Calculated properties

P on Si's site with added H near the interface of nitrided SiO2 on the polar faces of 4H-SiC, 4H-SiC (0001) Si-face/SiO$_{2}$ after nitridation, interface 1, 0.7 Å into the 4H-SiC by HISS (remark: one site in one model; shallow levels aren't counted) => favoured charge state with the Fermi energy at the 4H-SiC VBM 2 e, defect charge state with the Fermi level at the conduction band edge of 4H-SiC 0.00 e